Task: estimate the B3LYP-D4/C-PCM result for the first intermediate of Ti–O bond scission in Ti(OH)₂F-OTi(OH)₃ (TiO₂ cluster model) by HCl in water (3 further explicit waters, etchant at 1 mol/L, its parts already together, a path on which the metal first binds the new group; at this point: with the bond whole and a new group other than water on the metal).
Answer: Ti-O distance (bond to the leaving group) 1.787 Å, Ti-Cl distance (new bond) 2.382 Å and angle between the new bond and the bond to the leaving group 95 degrees

Task: estimate the r2SCAN result for the V_Ni–O complex in Ni-Al compound Ni₂Al₃ [P-3m1] (nearest neighbors of O: 4 Al).
Answer: shortest O-Al distance 1.81 Å and distance of O from the nearest ideal Ni site (a vacated one) 1.25 Å

Q: What does DD-r²SCAN give for an oxygen–germanium divacancy (Va_O–Va_Ge) in α-quartz germania [P3₁21] (ground-state structure at each charge state q) (remark: not checked against measurements)?
A: The relaxation volume (charge +1, Fermi level at the valence band top) is -18.8 Å³ and the relaxation volume (charge +1, Fermi level at the conduction band bottom) is -11.3 Å³.

Task: estimate the r²SCAN-D4//ωB97X-D3(BJ) result for the reaction MoOCl(OH)(g) + e⁻ → MoOCl⁺(g) + OH(g) + 2e⁻ (remark: not checked against measurements).
Answer: thermochemical threshold energy at 0 K 12.89 eV

Q: What does HSE06 (relaxed in HSE06) + transition-state theory with r²SCAN prefactors give for the molecular H₂ interstitial defect in amorphous InZnO (In/Zn = 5/1) (averaged over sites neighbouring voids) (remark: a learned potential made the glass; not checked against measurements)?
A: The log10 of the lowest-barrier hop's rate per second (charge 0, H2 moves to another place, at 100 °C) is 0.5, the log10 of the lowest-barrier hop's rate per second (charge 0, H2 moves to another place, at 250 °C) is 3.9 and the log10 of the lowest-barrier hop's rate per second (charge 0, H2 moves to another place, at 400 °C) is 5.8.

Q: What does r²SCAN with semicore states give for an O atom (bonded to 1 Ga and 2 Zn at 1.76 to 1.97 Å) in a-GaZnO (Ga:Zn = 1:1) (quenched structure 2, no defects) (remark: such values missed their lab check; a learned potential made the glass)?
A: The quadrupole coupling C_Q of ¹⁷O is 4.35 MHz.

Task: estimate the PBEsol result for rutile-type TiO₂ with 2 substitutional La on the Ti sublattice and 1 vacancy on the O sublattice per 8-formula-unit cell ((101) film strained to lattice-match SnO₂, minimum-energy configuration among those sampled, P1 space group, ideal rutile coordinate system) (remark: not checked against measurements; the rutile cell is probably only metastable; the rutile cell is partly reconstructed; for one orientation of the dopants).
Answer: lattice constant a 5.046 Å, lattice constant b 4.811 Å, lattice constant c 3.156 Å, volume per formula unit 37.13 Å³ and largest deviation of a cell angle from 90° 12.5 degrees

Task: estimate the rev-vdW-DF2 result for the reaction N2H4* → 2 NH2* on Cu(111) (remark: this method missed its lab check).
Answer: activation barrier from the adsorbed reactant 0.82 eV and energy of the transition state relative to the gas-phase reactant 0.02 eV